| Formula | Space group | Method | Computed band gap [eV] |
|---|---|---|---|
| Be6CdS7 | R3m, no. 160 | HISS | 3.02 |